{"compound": "2H-WS2 (space group P63/mmc) with Br replacing 1% of the S atoms (3.7×10²⁰ cm⁻³)", "system": "bulk layered material, ordered neutral dopants, lattice constants fixed at pristine r2SCAN+rVV10 values, SOC neglected", "method": "TASK on r2SCAN+rVV10 geometries", "remark": "not checked against measurements; its carriers are neither clearly free nor bound; the conduction band edge is ill-defined", "shift on doping of the lowest level into which the conduction band edge splits (majority spin) [eV]": -0.156, "spectral weight of the lowest level into which the conduction band edge splits (majority spin) [%]": 45, "shift on doping of the second-lowest level into which the conduction band edge splits (majority spin) [eV]": 0.023, "spectral weight of the second-lowest level into which the conduction band edge splits (majority spin) [%]": 45}
{"compound": "monoclinic β polymorph of Ga2O3 (C2/m) with Ga-site W doping (site fraction 8.33%, dopant density 3.2×10²¹/cm³)", "system": "dopants: neutral and periodic, site neighbors: 6 O, lattice: undoped r2SCAN, site symmetry: m, SOC: off", "method": "DFT (r2SCAN)", "remark": "not checked against measurements; dopant states pin the Fermi level, so the carrier count is an estimate", "shift on doping of the lowest level into which the conduction band edge splits (majority spin) [eV]": -0.240, "spectral weight of the lowest level into which the conduction band edge splits (majority spin) [%]": 19, "shift on doping of the second-lowest level into which the conduction band edge splits (majority spin) [eV]": 0.199, "spectral weight of the second-lowest level into which the conduction band edge splits (majority spin) [%]": 72}
{"compound": "diamond-structure Si (Fd-3m) in which Te replaces 1.85% of the atoms (N_Te = 9.2×10²⁰ cm⁻³)", "system": "regularly spaced neutral dopants, constrained to the pristine r2SCAN cell, no SO coupling", "method": "HSE06 on r2SCAN geometries", "remark": "not checked against measurements", "shift on doping of the lowest level into which the conduction band edge splits [eV]": -0.206, "spectral weight of the lowest level into which the conduction band edge splits [%]": 83, "shift on doping of the second-lowest level into which the conduction band edge splits [eV]": 0.150, "spectral weight of the second-lowest level into which the conduction band edge splits [%]": 12}
{"compound": "2H-phase MoSe2 (P63/mmc) with 12.5% substitution of V for Mo (dopant density 2.0×10²¹ cm⁻³)", "system": "bulk layered material, ordered neutral dopants, lattice constants fixed at pristine r2SCAN+rVV10 values, SOC neglected", "method": "r2SCAN on r2SCAN+rVV10 geometries", "remark": "not checked against measurements", "shift on doping of the lowest level into which the conduction band edge splits (minority spin) [eV]": 0.100, "spectral weight of the lowest level into which the conduction band edge splits (minority spin) [%]": 82, "shift on doping of the second-lowest level into which the conduction band edge splits (minority spin) [eV]": 0.216, "spectral weight of the second-lowest level into which the conduction band edge splits (minority spin) [%]": 13}
{"compound": "2H-MoSe2 (space group P63/mmc) with Cl replacing 2.08% of the Se atoms (6.7×10²⁰ cm⁻³)", "system": "bulk layered material, ordered neutral dopants, lattice constants fixed at pristine r2SCAN+rVV10 values, SOC neglected", "method": "r2SCAN on r2SCAN+rVV10 geometries", "remark": "not checked against measurements", "shift on doping of the lowest level into which the conduction band edge splits [eV]": -0.102, "spectral weight of the lowest level into which the conduction band edge splits [%]": 46, "shift on doping of the second-lowest level into which the conduction band edge splits [eV]": 0.002, "spectral weight of the second-lowest level into which the conduction band edge splits [%]": 51}
{"compound": "diamond-structure Ge (Fd-3m) in which P replaces 1.56% of the atoms (N_P = 6.8×10²⁰ cm⁻³)", "system": "neutral dopants in a periodic supercell, undoped r2SCAN lattice parameters, without SOC, CBM taken at L", "method": "LAK on r2SCAN geometries", "remark": "not checked against measurements", "shift on doping of the lowest level into which the conduction band edge splits [eV]": -0.318, "spectral weight of the lowest level into which the conduction band edge splits [%]": 16, "shift on doping of the second-lowest level into which the conduction band edge splits [eV]": -0.062, "spectral weight of the second-lowest level into which the conduction band edge splits [%]": 72, "shift on doping of the third-lowest level into which the conduction band edge splits [eV]": 0.003, "spectral weight of the third-lowest level into which the conduction band edge splits [%]": 8}
{"compound": "4H polytype of SiC (P6₃mc) with tellurium substituted for 6.25% of its carbon atoms (3.0×10²¹ dopants per cm³)", "system": "ordered array of neutral impurities on hexagonal (h) sites, 4 nearest-neighbor Si, pure host's r2SCAN lattice, local symmetry 3m, spin-orbit coupling neglected", "method": "DFT (r2SCAN)", "remark": "not checked against measurements; another form is close in energy, and other methods may prefer it; the conduction band edge is ill-defined", "shift on doping of the lowest level into which the conduction band edge splits [eV]": -2.842, "spectral weight of the lowest level into which the conduction band edge splits [%]": 7, "shift on doping of the second-lowest level into which the conduction band edge splits [eV]": -0.474, "spectral weight of the second-lowest level into which the conduction band edge splits [%]": 15, "shift on doping of the third-lowest level into which the conduction band edge splits [eV]": -0.069, "spectral weight of the third-lowest level into which the conduction band edge splits [%]": 37}
{"compound": "zinc-blende SiC (3C, F-43m) with 6.25% N substitution on the C sublattice (3.0×10²¹ dopants/cm³)", "system": "regularly spaced neutral dopants, constrained to the pristine r2SCAN cell, no SO coupling", "method": "HSE06 on r2SCAN geometries", "remark": "not checked against measurements", "shift on doping of the lowest level into which the conduction band edge splits [eV]": -0.460, "spectral weight of the lowest level into which the conduction band edge splits [%]": 32, "shift on doping of the second-lowest level into which the conduction band edge splits [eV]": -0.047, "spectral weight of the second-lowest level into which the conduction band edge splits [%]": 67}
{"compound": "hexagonal ZnO (P63mc) with Sb substituting for 2.78% of the Zn atoms (1.2×10²¹ cm⁻³)", "system": "periodic dopant array, charge state q = 0, cell fixed to the undoped r2SCAN lattice, local symmetry 3m, no SOC", "method": "TASK on r2SCAN geometries", "remark": "not checked against measurements; another form is close in energy, and other methods may prefer it", "shift on doping of the lowest level into which the conduction band edge splits [eV]": -1.815, "spectral weight of the lowest level into which the conduction band edge splits [%]": 20, "shift on doping of the second-lowest level into which the conduction band edge splits [eV]": 0.318, "spectral weight of the second-lowest level into which the conduction band edge splits [%]": 76}
{"compound": "InP (F-43m) at a substitutional S doping level of 7.3×10²⁰ cm⁻³ (P-site dopant fraction x = 3.7%)", "system": "ordered neutral dopants, r2SCAN+rVV10 lattice parameters of the pristine host, spin-orbit coupling neglected", "method": "TASK on r2SCAN geometries", "remark": "not checked against measurements", "shift on doping of the lowest level into which the conduction band edge splits [eV]": -0.181, "spectral weight of the lowest level into which the conduction band edge splits [%]": 86, "shift on doping of the second-lowest level into which the conduction band edge splits [eV]": 0.382, "spectral weight of the second-lowest level into which the conduction band edge splits [%]": 13}